compound & symmetry & case & theory & result \\
\hline
Al2GaP2N & Imm2, #44 & - & WC & orientationally averaged effective hole mass (harmonic average) 0.314 m_0 \\
ordered Ga0.75Al0.25N & P3m1, #156 & +1% biaxial strain in the (0001) plane & GGA-PBE & orientationally averaged effective hole mass (harmonic average) 0.440 m_0; total energy per atom referenced to zero strain 2.667 meV per atom; mean biaxial stress (tension positive) 3.980 GPa \\